hexagonal Y2O3 (P-3m1), P dopant on an O site (6-fold site), on 1 of 18 sublattice sites; PBEsol; cell spin magnetic moment: 1 μB
ilmenite-type TiNiO3, As dopant on a Ni site, on 1 of 8 sublattice sites; BEEF-vdW (remark: not the ground state); cell spin magnetic moment: 13 μB; maximum spin magnetic moment on a single atom: 1.484 μB
WLuO4Cl (P-1), neutral Lu interstitial, 28-atom supercell; r²SCAN (remark: doubtful: the moment doesn't fit the electron count, so bands are partly filled on this k-mesh); cell spin magnetic moment: 2.51 μB; maximum spin magnetic moment on a single atom: 1.033 μB
CuCoCa2N2 (Pmmm), Ni dopant on a Co site, on 1 of 4 sublattice sites; optPBE-vdW (remark: doubtful: the moment doesn't fit the electron count, so bands are partly filled on this k-mesh); cell spin magnetic moment: 0.601 μB; maximum spin magnetic moment on a single atom: 1.006 μB
Al4Ga3BN8 (Cm), neutral B interstitial, 48-atom supercell; BLYP; cell spin magnetic moment: 1 μB; maximum spin magnetic moment on a single atom: 0.270 μB
Mn2Ca2O2SSe (P1), neutral Se monovacancy, 32-atom supercell; WC; cell spin magnetic moment: 0.000 μB; maximum spin magnetic moment on a single atom: 4.459 μB
TiGe3O8 (Pmmm), Sb dopant on a Ge site (site 2 of 3), on 1 of 9 sublattice sites; LDA (remark: doubtful); cell spin magnetic moment: 0.000 μB; maximum spin magnetic moment on a single atom: 0.000 μB
BiNbO4 (C2/c), Mo substituting for Nb, 1 in 4; r2SCAN+D3(BJ)-ATM; cell spin magnetic moment: 1 μB; maximum spin magnetic moment on a single atom: 0.545 μB